DFT results

crystal  space group  method  permittivity at 633 nm (ε1)  permittivity at 633 nm (ε2)
Ti4IrZn  C2/m  r2SCAN  0.50  30
Cu2HgGeTeSe3  Cm, No. 8  r²SCAN+rVV10  7.4  7.4